Simulation summary

Pt-Au-Cu compound Pt2AuCu (space group P63/mmc), (11-20)-oriented surface, t_film = 5.5 Å by EAM (force field) -> surface energy 1.98 J/m²
D019 WIr3 (space group P63/mmc), (10-11)-oriented surface, t_film = 16.1 Å by DFT-HSE06 (remark: doubtful: it includes the strain energy of another functional's geometry) -> surface energy 3.65 J/m²